Relaxed structures from a DFT study of interstitial N near the interface of amorphous Al2O3 on amorphous InGaZnO4

They can include metastable forms and reference structures, such as a clean host or a free molecule. Learned potentials proposed many of the starting structures, and made any amorphous part.

A periodic cell (Al52Ga20In20NO158Zn20, charge +1, net moment 2 μB), relaxed in HSE06:
271
Lattice="11 0 0 0 11 0 0 0 25.6374" pbc="T T T"
O 7.566 9.464 0.23
O 0.255 9.91 0.238
Ga 8.302 3.755 0.302
In 2.584 3.956 0.495
O 5.689 7.196 0.647
Zn 6.915 0.232 0.665
Zn 3.534 0.554 0.675
In 9.399 9.077 1.044
Ga 5.684 5.313 1.066
O 8.98 5.33 1.076
In 10.951 6.134 1.143
In 3.572 7.52 1.071
O 1.387 7.714 1.128
O 5.838 3.232 1.175
O 3.833 5.398 1.304
O 9.085 2.686 1.611
Zn 10.996 2.896 1.619
O 3.332 9.832 1.613
O 0.394 0.964 1.729
O 3.065 2.214 1.654
Zn 1.454 9.65 1.823
O 0.923 4.486 2.191
O 5.828 0.302 2.352
O 9.656 7.542 2.52
O 8.796 10.58 2.471
Ga 5.805 2.126 2.572
O 6.377 5.578 2.858
Zn 8.441 5.815 2.92
Ga 10.361 0.3 3.075
O 4.281 7.711 3.081
Ga 2.848 2.027 3.45
Zn 8.856 2.877 3.51
O 0.407 9.737 3.494
In 4.252 9.89 3.492
O 1.059 6.718 3.74
O 7.156 2.098 3.834
O 4.603 2.688 3.895
Ga 10.745 7.989 3.945
Zn 4.99 4.695 3.968
Ga 1.356 4.877 3.977
In 7.358 10.922 4.104
O 2.915 0.375 4.201
O 9.323 4.567 4.251
Zn 2.876 7.127 4.271
In 6.007 7.343 4.277
O 1.643 3.02 4.365
O 6.01 9.398 4.428
O 10.118 1.471 4.476
O 3.218 5.193 4.598
O 7.891 6.921 4.985
Zn 1.588 10.183 5.049
O 2.955 8.838 5.142
Ga 5.739 2.441 5.488
O 6.173 4.253 5.541
O 8.732 10.085 5.466
Zn 0.168 2.958 5.677
O 10.628 8.151 5.743
O 6.573 0.898 5.931
O 0.88 4.92 5.921
In 8.264 5.032 5.93
O 5.061 6.855 6.13
In 9.764 0.55 6.438
In 2.818 4.091 6.418
In 8.643 8.248 6.527
O 4.186 2.4 6.621
Zn 0.286 6.569 6.7
O 0.79 10.747 6.742
In 3.861 8.303 6.937
Zn 2.8 0.954 7.08
O 9.792 2.606 7.054
O 1.558 2.547 7.193
Zn 5.69 5.406 7.345
O 9.397 6.338 7.326
O 4.17 10.402 7.294
O 1.714 7.715 7.619
In 6.383 10.838 7.651
O 7.486 4.45 7.778
O 7.072 8.845 7.775
Ga 0.783 9.32 7.931
O 8.462 0.445 8.116
O 4.028 4.554 8.1
In 8.127 2.579 8.492
Ga 4.446 2.697 8.567
O 6.125 1.897 8.66
O 10.134 9.061 8.746
In 0.269 3.022 8.785
Zn 8.646 5.566 8.974
O 4.218 8.324 9.029
O 3.363 1.154 9.105
Ga 3.899 10.213 9.187
O 5.964 6.117 9.271
O 1.978 9.771 9.346
O -0.001 1.162 9.646
O 9.475 3.83 9.644
Zn 2.161 7.628 9.585
In 6.327 8.157 9.593
O 5.722 10.38 9.792
In 9.428 10.903 9.911
O 1.658 3.893 10.043
Zn 1.709 0.525 10.135
Ga 4.556 5.288 10.121
O 8.314 7.094 10.238
O 4.518 3.423 10.363
O 0.437 6.885 10.424
Ga 9.984 7.956 10.355
Zn 6.197 1.241 10.541
O 8.147 1.483 10.568
O 3.146 6.42 10.694
Ga 2.902 3.035 11.197
O 9.928 9.519 11.381
In 1.147 5.277 11.6
Zn 7.261 5.979 11.646
O 2.27 1.408 11.727
In 9.197 2.841 11.682
O 3.407 9.361 11.79
O 5.33 5.851 11.882
Ga 4.224 7.478 11.867
O 5.885 8.457 11.93
O 5.299 1.209 12.212
Zn 5.037 10.328 12.291
O 0.002 3.424 12.351
O 8.151 4.486 12.383
O 2.795 4.253 12.545
O 10.227 0.829 12.857
Ga 0.981 1.456 13.002
O 9.188 7.525 12.989
Ga 10.596 9.9 13.126
N 8.021 7.338 13.249
Ga 2.439 9.076 13.336
Zn 4.353 4.895 13.411
O 0.714 8.34 13.406
O 3.445 7.37 13.499
O 0.444 5.593 13.56
Ga 5.956 2.015 13.687
O 7.823 2.147 13.746
Ga 6.489 8.405 13.773
O 1.391 10.714 13.838
O 5.894 3.824 13.965
Al 0.064 3.978 14.144
Al 7.762 4.04 14.057
O 6.194 10.165 14.075
O 1.031 2.519 14.412
Al 0.596 6.985 14.556
O 9.492 9.951 14.592
In 9.265 1.081 14.889
O 9.426 3.758 14.868
O 7.465 5.509 15.103
O 3.116 9.246 15.104
Al 3.649 7.477 15.34
O 5.715 7.574 15.27
O 5.314 1.447 15.366
O 4.133 5.66 15.358
O 1.964 6.732 15.608
O 10.192 7.188 15.59
Al 1.9 10.407 15.648
Al 6.144 10.91 15.684
O 3.07 3.389 15.881
Al 5.822 5.653 15.868
Al 9.822 8.92 15.982
Al 1.421 2.512 16.142
O 0.653 4.267 16.067
Al 2.445 5.043 16.083
Al 8.634 6.454 16.101
O 7.778 0.299 16.244
O 2.223 0.96 16.306
Al 4.588 2.733 16.442
O 8.19 8.221 16.351
O 0.445 9.617 16.372
O 10.525 1.862 16.495
Al 9.813 3.555 16.701
O 5.742 4.066 16.805
O 5.515 9.718 16.807
Al 6.525 8.205 16.955
O 8.933 5.115 17.234
O 8.075 2.778 17.261
O 3.909 7.641 17.287
O 6.659 6.373 17.382
Al 7.282 4.29 17.647
O 2.705 10.129 17.701
Al 7.876 1.126 17.809
O 2.479 5.219 17.849
O 4.281 1.879 17.937
Al 4.169 9.282 17.859
O 1.537 2.566 18.068
Al 0.955 9.557 18.099
Al 2.616 1.007 18.16
Al 2.717 6.861 18.37
O 10.325 3.499 18.517
O 1.356 7.923 18.574
O 10.194 9.081 18.618
O 6.466 0.509 18.669
Al 10.878 1.773 18.663
Al 1.147 4.294 18.671
O 6.737 8.477 18.727
O 0.864 0.195 18.832
O 9.314 0.795 18.767
O 0.112 5.73 18.942
Al 9.451 5.033 19.241
Al 7.197 6.764 19.169
O 8.933 6.814 19.34
Al 10.682 7.425 19.308
O 7.457 4.719 19.351
Al 5.094 1.479 19.494
O 4.539 9.319 19.637
Al 9.47 10.291 19.681
Al 6.366 9.945 19.813
O 3.321 0.852 19.901
O 3.462 6.717 19.962
O 1.893 4.224 20.355
O 5.943 6.369 20.364
O 0.454 1.908 20.452
O 5.965 2.781 20.465
O 7.979 10.165 20.522
Al 0.967 0.19 20.731
Al 6.141 4.604 20.805
Al 4.843 7.746 20.756
O 5.55 0.33 20.898
O 2.042 9.739 20.857
O 9.757 4.691 20.966
O 0.086 7.466 21.033
Al 3.737 10.433 20.966
Al 2.947 5.462 21.081
O 10.428 10.385 21.106
Al 1.302 2.987 21.488
O 6.197 8.767 21.459
O 4.373 4.561 21.658
Al 6.586 1.645 21.826
Al 0.048 5.768 21.827
Al 1.643 8.164 21.787
O 3.608 8.254 22.007
Al 7.581 9.609 22.149
O 1.82 6.279 22.159
O 8.246 2.337 22.257
O 7.172 4.845 22.316
Al 8.852 4.186 22.406
O 0.993 0.468 22.541
O 2.689 2.445 22.514
O 0.451 3.979 22.639
O 3.852 10.921 22.77
Al 4.14 3.351 22.928
Al 10.598 10.241 22.885
O 6.984 0.099 23.014
O 9.051 9.072 22.999
O 5.597 2.371 23.139
O 9.781 5.926 23.106
Al 2.459 0.844 23.315
O 0.757 8.858 23.285
O 5.028 6.463 23.603
Al 4.142 7.928 23.637
Al 6.57 5.763 23.714
Al 5.341 10.844 23.738
Al 9.278 7.456 23.764
Al 8.69 1.717 23.872
O 9.984 0.529 24.188
O 9.31 3.534 24.201
O 7.578 7.163 24.192
O 5.362 9.137 24.246
Al 0.098 3.927 24.327
O 4.061 3.475 24.691
O 2.829 8.061 24.773
O 2.132 0.527 24.973
Al 5.712 2.643 25.029
Al 1.038 8.399 25.016
O 6.69 4.617 25.107
O 5.19 0.81 25.236
O 7.497 1.958 25.185
O 1 5.124 25.223
O 10.266 7.66 25.229
Al 6.55 8.219 25.189
O 0.571 2.568 25.336
Al 0.425 0.743 25.497

A periodic cell (Al52Ga20In20NO158Zn20, net moment 1 μB), relaxed in HSE06:
271
Lattice="11 0 0 0 11 0 0 0 25.6374" pbc="T T T"
O 7.588 9.468 0.224
O 0.274 9.915 0.225
Ga 8.309 3.76 0.311
In 2.593 3.967 0.492
O 5.705 7.191 0.629
Zn 6.941 0.237 0.668
Zn 3.555 0.565 0.674
Ga 5.699 5.316 1.08
O 8.994 5.34 1.06
In 3.59 7.527 1.069
O 1.403 7.721 1.111
In 9.421 9.085 1.054
O 5.865 3.242 1.18
In 10.971 6.14 1.153
O 3.847 5.407 1.292
O 3.077 2.231 1.63
O 9.089 2.703 1.627
Zn 0.001 2.891 1.62
O 3.37 9.812 1.567
O 0.403 0.964 1.724
Zn 1.489 9.665 1.802
O 0.937 4.477 2.183
O 5.85 0.321 2.33
O 9.679 7.536 2.516
O 8.826 10.589 2.463
Ga 5.858 2.138 2.586
O 6.404 5.586 2.868
Zn 8.457 5.811 2.913
Ga 10.388 0.3 3.094
O 4.326 7.708 3.074
Ga 2.887 2.042 3.429
In 4.325 9.885 3.441
Zn 8.9 2.876 3.547
O 0.44 9.732 3.463
O 1.108 6.718 3.685
O 7.199 2.092 3.845
O 4.633 2.702 3.884
Ga 10.785 7.979 3.934
Zn 5.031 4.707 4.004
Ga 1.381 4.876 3.968
O 2.973 0.358 4.086
In 7.409 10.937 4.136
O 9.318 4.594 4.251
Zn 2.918 7.129 4.273
In 6.054 7.356 4.322
O 1.674 3.011 4.358
O 6.074 9.398 4.37
O 10.15 1.468 4.491
O 3.241 5.192 4.589
Zn 1.678 10.183 4.968
O 7.931 6.975 5.058
O 3.017 8.825 5.155
Ga 5.714 2.43 5.512
O 8.798 10.103 5.453
O 6.186 4.234 5.572
Zn 0.194 2.927 5.684
O 10.713 8.153 5.718
O 6.47 0.843 5.893
O 0.884 4.924 5.878
In 8.306 5.095 5.955
O 5.061 6.845 6.134
In 2.821 4.102 6.411
In 9.842 0.482 6.529
O 4.149 2.385 6.617
In 8.759 8.332 6.649
Zn 0.323 6.568 6.697
O 0.996 10.835 6.657
In 3.874 8.284 6.984
Zn 2.752 0.944 7.099
O 9.826 2.571 7.067
O 1.559 2.603 7.217
O 4.17 10.386 7.329
Zn 5.707 5.403 7.361
O 9.464 6.36 7.356
O 1.72 7.702 7.648
In 6.341 10.846 7.666
O 7.532 4.498 7.791
O 7.077 8.863 7.83
Ga 0.837 9.355 7.808
O 8.364 0.528 8.066
O 4.016 4.551 8.094
O 10.067 9.447 8.2
In 8.114 2.605 8.484
Ga 4.409 2.693 8.57
O 6.098 1.934 8.656
In 0.26 3.015 8.796
Zn 8.715 5.599 9.009
O 3.32 1.15 9.117
O 4.208 8.33 9.077
O 5.904 6.129 9.246
Ga 3.878 10.207 9.219
O 1.931 9.754 9.327
O 10.957 1.155 9.649
In 6.322 8.145 9.637
O 9.477 3.818 9.656
Zn 2.03 7.671 9.655
O 5.688 10.413 9.826
In 9.412 10.816 9.77
Zn 1.655 0.493 10.142
O 1.659 3.861 10.061
Ga 4.507 5.298 10.098
O 8.286 7.05 10.279
O 4.495 3.428 10.359
Zn 6.203 1.251 10.542
O 8.154 1.412 10.554
O 0.34 6.848 10.56
O 3.075 6.425 10.691
Ga 9.829 7.681 11.11
Ga 2.908 2.985 11.2
O 10.024 9.527 11.297
In 1.187 5.237 11.617
O 2.241 1.373 11.73
In 9.206 2.77 11.655
Zn 7.217 5.952 11.781
O 3.368 9.373 11.775
O 5.262 5.834 11.863
Ga 4.197 7.484 11.856
O 5.845 8.463 11.911
O 5.274 1.21 12.211
Zn 5.047 10.312 12.256
O 0.002 3.379 12.366
O 8.131 4.382 12.37
O 2.786 4.185 12.572
O 10.184 0.84 12.869
O 9.195 7.651 12.926
Ga 0.937 1.482 12.986
N 7.934 7.313 13.068
Ga 10.55 9.916 13.11
Ga 2.412 9.086 13.322
Zn 4.34 4.882 13.395
O 0.683 8.339 13.385
O 3.403 7.376 13.487
O 0.429 5.572 13.565
Ga 5.921 2.001 13.695
O 7.778 2.114 13.809
Ga 6.579 8.409 13.793
O 1.347 10.717 13.832
O 5.873 3.816 13.975
Al 0.047 3.959 14.148
Al 7.75 3.999 14.054
O 6.181 10.157 14.082
O 1.004 2.497 14.436
Al 0.582 6.981 14.538
O 9.474 9.973 14.6
In 9.248 1.086 14.912
O 9.415 3.733 14.878
O 7.46 5.503 15.078
O 3.079 9.25 15.101
O 4.113 5.657 15.345
Al 3.636 7.481 15.32
O 5.693 7.57 15.278
O 5.285 1.437 15.38
O 1.946 6.73 15.601
O 10.183 7.184 15.578
Al 1.857 10.415 15.619
Al 6.133 10.906 15.682
Al 5.81 5.654 15.842
O 3.054 3.384 15.891
Al 9.805 8.913 15.956
O 0.639 4.26 16.082
Al 2.433 5.044 16.077
Al 8.626 6.448 16.073
Al 1.411 2.506 16.156
O 7.761 0.293 16.265
O 2.202 0.947 16.319
O 8.174 8.212 16.337
Al 4.576 2.731 16.447
O 0.423 9.615 16.375
O 10.514 1.858 16.531
Al 9.805 3.556 16.71
O 5.729 4.068 16.796
O 5.503 9.718 16.811
Al 6.504 8.194 16.941
O 8.927 5.12 17.224
O 8.062 2.785 17.272
O 3.895 7.642 17.284
O 6.653 6.358 17.377
Al 7.269 4.306 17.636
O 2.696 10.129 17.734
Al 7.861 1.131 17.818
O 2.47 5.221 17.846
O 4.267 1.883 17.948
Al 4.158 9.28 17.857
O 1.53 2.564 18.078
Al 0.946 9.557 18.099
Al 2.606 0.999 18.168
Al 2.707 6.862 18.366
O 10.316 3.505 18.526
O 1.345 7.92 18.573
O 10.19 9.083 18.637
O 6.453 0.508 18.678
Al 10.865 1.774 18.658
Al 1.139 4.295 18.668
O 6.728 8.471 18.717
O 0.846 0.195 18.837
O 9.298 0.805 18.782
O 0.106 5.73 18.949
Al 9.444 5.033 19.244
Al 7.193 6.763 19.159
O 7.454 4.718 19.348
O 8.926 6.812 19.346
Al 10.675 7.427 19.311
Al 5.083 1.476 19.501
O 4.538 9.316 19.638
Al 9.468 10.299 19.688
Al 6.362 9.941 19.808
O 3.31 0.849 19.915
O 3.458 6.719 19.957
O 1.892 4.226 20.352
O 5.939 6.366 20.356
O 0.45 1.913 20.455
O 5.965 2.778 20.466
O 7.974 10.159 20.519
Al 0.965 0.195 20.732
Al 6.143 4.603 20.801
Al 4.844 7.745 20.75
O 5.545 0.326 20.903
O 2.033 9.737 20.857
O 9.754 4.691 20.97
O 0.082 7.465 21.036
Al 3.732 10.422 20.972
Al 2.949 5.462 21.075
O 10.422 10.399 21.116
Al 1.307 2.988 21.486
O 6.2 8.76 21.457
O 4.374 4.559 21.65
Al 6.589 1.641 21.825
Al 0.05 5.767 21.826
Al 1.641 8.164 21.785
O 3.613 8.267 22
Al 7.582 9.605 22.146
O 1.825 6.283 22.154
O 8.248 2.337 22.255
O 7.173 4.847 22.312
Al 8.85 4.186 22.407
O 1.001 0.47 22.543
O 2.696 2.449 22.513
O 0.461 3.986 22.638
O 3.854 10.919 22.775
Al 4.148 3.354 22.926
Al 10.6 10.245 22.89
O 6.987 0.097 23.008
O 9.053 9.072 22.998
O 5.606 2.376 23.136
O 9.789 5.929 23.109
Al 2.466 0.85 23.316
O 0.759 8.859 23.281
O 5.033 6.465 23.575
Al 4.154 7.932 23.628
Al 6.574 5.766 23.713
Al 5.348 10.847 23.738
Al 9.287 7.459 23.768
Al 8.701 1.725 23.871
O 9.989 0.531 24.184
O 9.314 3.539 24.193
O 7.585 7.166 24.184
O 5.375 9.138 24.242
Al 0.1 3.936 24.326
O 4.074 3.483 24.688
O 2.839 8.058 24.758
O 2.143 0.543 24.974
Al 5.725 2.652 25.031
Al 1.05 8.399 25.011
O 6.698 4.618 25.1
O 5.204 0.818 25.228
O 7.511 1.962 25.184
O 1.009 5.131 25.219
O 10.275 7.667 25.229
Al 6.568 8.226 25.188
O 0.564 2.571 25.328
Al 0.435 0.748 25.498

A periodic cell (Al52Ga20In20NO158Zn20, charge -1), relaxed in HSE06:
271
Lattice="11 0 0 0 11 0 0 0 25.6374" pbc="T T T"
O 7.594 9.466 0.199
O 0.273 9.906 0.206
Ga 8.31 3.756 0.305
In 2.588 3.957 0.486
O 5.712 7.191 0.629
Zn 6.947 0.231 0.658
Zn 3.559 0.553 0.661
In 9.423 9.08 1.037
Ga 5.696 5.311 1.068
O 8.992 5.333 1.059
In 3.587 7.521 1.053
O 1.399 7.715 1.094
O 5.856 3.227 1.166
In 10.97 6.133 1.155
O 3.844 5.403 1.268
O 3.369 9.796 1.54
O 3.063 2.216 1.61
O 9.085 2.691 1.613
Zn 10.996 2.869 1.613
O 0.394 0.944 1.71
Zn 1.488 9.662 1.79
O 0.929 4.455 2.168
O 5.832 0.303 2.3
O 8.82 10.577 2.446
O 9.675 7.53 2.489
Ga 5.853 2.117 2.568
O 6.39 5.565 2.85
Zn 8.443 5.811 2.915
Ga 10.383 0.282 3.09
O 4.319 7.695 3.052
Ga 2.874 2.022 3.41
O 0.435 9.713 3.446
In 4.32 9.87 3.419
Zn 8.896 2.853 3.539
O 1.099 6.698 3.638
O 7.198 2.06 3.816
O 4.621 2.673 3.858
Ga 10.783 7.959 3.908
O 2.947 0.328 4.038
Zn 5.015 4.684 3.984
Ga 1.357 4.858 3.956
In 7.414 10.925 4.135
O 9.306 4.573 4.237
Zn 2.91 7.102 4.248
O 1.664 2.99 4.342
In 6.035 7.34 4.308
O 6.072 9.386 4.346
O 10.143 1.449 4.479
O 3.221 5.168 4.549
O 7.928 6.951 4.991
Zn 1.669 10.161 4.962
O 3.009 8.803 5.116
O 8.806 10.099 5.442
Ga 5.679 2.403 5.505
O 6.165 4.202 5.536
Zn 0.161 2.885 5.655
O 10.695 8.11 5.685
O 6.467 0.828 5.881
O 0.855 4.91 5.854
In 8.276 5.084 5.93
O 5.036 6.825 6.106
In 2.792 4.052 6.366
In 9.853 0.425 6.593
O 4.118 2.325 6.576
In 8.755 8.315 6.609
Zn 0.304 6.551 6.706
O 1.017 10.802 6.655
O 9.787 2.535 7.039
In 3.851 8.277 6.955
Zn 2.736 0.918 7.1
O 1.518 2.575 7.18
O 9.425 6.358 7.346
O 4.137 10.371 7.315
Zn 5.633 5.367 7.357
O 1.7 7.698 7.646
In 6.313 10.811 7.641
O 7.486 4.493 7.745
O 7.056 8.804 7.764
Ga 0.847 9.354 7.856
O 3.968 4.489 8.02
O 8.31 0.511 8.082
O 10.059 9.507 8.136
In 8.077 2.6 8.43
Ga 4.378 2.697 8.561
O 6.073 1.961 8.653
In 0.242 3.031 8.759
Zn 8.6 5.612 8.992
O 4.175 8.316 9.026
O 3.302 1.151 9.105
O 5.864 6.064 9.228
Ga 3.888 10.203 9.236
O 1.939 9.749 9.37
O 10.949 1.127 9.504
O 9.445 3.857 9.559
In 6.303 8.088 9.57
Zn 2.143 7.655 9.65
O 5.715 10.422 9.718
In 9.374 10.854 9.783
O 1.609 3.902 10.031
Zn 1.622 0.509 10.116
Ga 4.611 5.271 10.287
O 4.455 3.406 10.374
O 8.261 6.957 10.352
Zn 6.21 1.219 10.515
O 0.382 6.917 10.539
O 8.184 1.497 10.57
O 3.15 6.431 10.755
Ga 9.8 7.628 11.083
Ga 2.821 3.014 11.17
O 9.886 9.488 11.227
In 9.118 3.046 11.538
In 1.228 5.332 11.608
O 2.156 1.408 11.69
O 6.04 8.28 11.654
O 3.614 9.379 11.825
Ga 4.312 7.485 11.934
O 5.294 5.791 12.01
Zn 7.234 6.273 12.11
O 5.52 0.949 12.264
O 10.841 3.675 12.31
O 7.876 4.419 12.361
Zn 5.455 10.036 12.362
O 2.766 4.188 12.554
O 10.404 0.539 13.042
O 9.496 7.659 12.965
Ga 10.327 9.607 13.097
Ga 1.12 1.247 13.168
Ga 2.64 9.222 13.394
Zn 4.327 4.779 13.46
O 3.466 7.441 13.543
O 0.857 8.546 13.473
O 0.65 5.693 13.622
N 8.338 7.076 13.635
Ga 6.015 1.822 13.741
O 7.897 2.147 13.938
O 5.764 3.595 13.974
Al 7.582 3.966 14.035
O 1.945 10.867 14.008
Al 0.067 4.091 14.053
O 6.425 10.005 14.221
O 0.929 2.573 14.352
Ga 7.287 8.404 14.5
Al 0.712 7.133 14.571
O 9.383 9.802 14.682
O 9.424 4.265 14.823
In 9.323 0.936 14.914
O 7.238 5.319 15.176
O 4.102 5.644 15.35
O 3.281 9.239 15.252
O 5.316 1.336 15.432
Al 8.897 6.038 15.401
Al 3.731 7.492 15.358
O 5.745 7.531 15.456
O 10.277 7.206 15.617
O 2.011 6.811 15.7
Al 2.067 10.419 15.75
Al 6.205 10.843 15.784
O 3.042 3.389 15.867
Al 5.726 5.7 16.013
Al 1.371 2.557 16.105
O 0.659 4.298 16.105
Al 2.435 5.074 16.081
Al 9.827 8.857 16.149
O 7.821 0.321 16.32
O 8.079 8.342 16.301
O 0.487 9.655 16.347
O 2.156 1.018 16.387
O 10.465 1.965 16.405
Al 4.581 2.725 16.42
Al 9.793 3.649 16.701
O 5.665 4.065 16.89
O 5.565 9.708 16.942
O 8.936 5.22 17.142
Al 6.509 8.119 17.086
O 8.067 2.88 17.231
O 3.94 7.631 17.37
Al 7.283 4.438 17.58
O 6.556 6.316 17.556
O 2.707 10.17 17.711
Al 7.883 1.238 17.814
O 4.254 1.896 17.944
O 2.491 5.23 17.86
Al 4.154 9.286 17.864
O 1.494 2.599 18.105
Al 0.954 9.596 18.07
Al 2.598 1.074 18.18
Al 2.695 6.878 18.373
O 10.3 3.539 18.517
O 10.138 9.099 18.501
Al 1.141 4.33 18.65
O 1.344 7.973 18.589
O 6.489 0.583 18.685
Al 10.874 1.831 18.724
O 0.835 0.21 18.847
O 9.319 0.865 18.777
O 6.784 8.462 18.823
O 0.117 5.761 18.926
Al 9.447 5.064 19.23
Al 7.223 6.74 19.235
Al 10.676 7.445 19.294
O 7.505 4.732 19.357
O 8.953 6.837 19.423
Al 5.097 1.516 19.482
O 4.547 9.347 19.643
Al 9.469 10.325 19.636
Al 6.376 9.977 19.802
O 3.297 0.889 19.923
O 3.456 6.739 19.969
O 1.883 4.249 20.353
O 5.954 6.37 20.427
O 0.444 1.917 20.488
O 5.973 2.799 20.469
O 7.991 10.212 20.515
Al 0.981 0.191 20.725
Al 4.857 7.765 20.748
Al 6.163 4.605 20.802
O 5.543 0.354 20.889
O 2.066 9.749 20.856
O 9.79 4.689 20.956
O 0.114 7.483 21.014
Al 3.752 10.462 20.957
Al 2.958 5.473 21.077
O 10.445 10.358 21.064
Al 1.313 3.01 21.488
O 6.199 8.8 21.472
O 4.371 4.558 21.654
Al 6.596 1.655 21.816
Al 0.063 5.781 21.809
Al 1.669 8.168 21.774
O 3.622 8.252 22.006
Al 7.595 9.627 22.131
O 8.262 2.338 22.241
O 1.829 6.285 22.162
O 7.193 4.838 22.316
Al 8.876 4.193 22.392
O 0.997 0.451 22.534
O 2.692 2.444 22.51
O 0.465 3.989 22.645
O 3.861 10.926 22.765
Al 4.147 3.351 22.922
Al 10.605 10.23 22.859
O 6.991 0.109 23.001
O 9.061 9.075 22.976
O 5.612 2.385 23.129
O 9.792 5.938 23.083
Al 2.463 0.842 23.306
O 0.765 8.852 23.266
O 5.042 6.454 23.597
Al 4.16 7.92 23.628
Al 6.585 5.758 23.709
Al 5.353 10.838 23.727
Al 9.289 7.462 23.751
Al 8.703 1.724 23.859
O 9.988 0.524 24.163
O 9.317 3.541 24.186
O 7.59 7.164 24.174
O 5.372 9.134 24.242
Al 0.101 3.928 24.327
O 4.07 3.474 24.682
O 2.837 8.048 24.746
O 2.143 0.532 24.962
Al 5.724 2.643 25.022
Al 1.048 8.389 24.996
O 6.702 4.615 25.099
O 5.205 0.813 25.212
O 7.513 1.958 25.172
O 1.006 5.125 25.217
O 10.275 7.66 25.211
Al 6.569 8.219 25.179
O 0.562 2.558 25.319
Al 0.433 0.735 25.483
